Computed values

| crystal | symmetry | method | remark | result |
|---|---|---|---|---|
| LaCrOSe2 | Pnma | r2SCAN | the magnetic order is undecided | largest atomic moment 2.49 μB; magnetisation 0.36 T; lead of parallel spins over the best other order 1 meV per magnetic atom |
| CaPr3Ga2 | P-3m1, #164 | r2SCAN | 4f moments left out; the magnetic order is undecided | largest atomic moment 0.29 μB; magnetisation 0.05 T; size of the spin polarisation at Fermi level 68 %; lead of parallel spins over the best other order -1 meV per magnetic atom |
| Li4CoCr3O8 | P2/m, #10 | r²SCAN+U | - | largest atomic moment 2.40 μB; magnetisation 0.00 T; lead of parallel spins over the best other order -50 meV per magnetic atom |
| Mn3Al2Si3O12 garnet | - | r²SCAN+U+rVV10 | - | largest atomic moment 4.35 μB; magnetisation 0.00 T; lead of parallel spins over the best other order -4 meV per magnetic atom |